Calculated properties

Ti$_3$VO$_8$ (space group Immm) (-0.75% biaxial strain in the (100) plane) was studied in r2SCAN, where its longest distance from O to its first shell of neighbours equals 1.984 Å and its strain normal to the (100) plane equals 0.579 %.